Computed values

According to r2SCAN, TaN [P$\bar{6}$m2] (WC prototype, tensile loading in the [0001] direction at a fixed negative pressure of magnitude 2 GPa, other stresses relaxed, stress and strain referenced to the hydrostatic state) has a distance between the Ta-N neighbours that the load stretches most (at 12.5% tensile strain) of 2.334 Å and a distance between the Ta-N neighbours that the load stretches most (at 15% tensile strain) of 2.357 Å.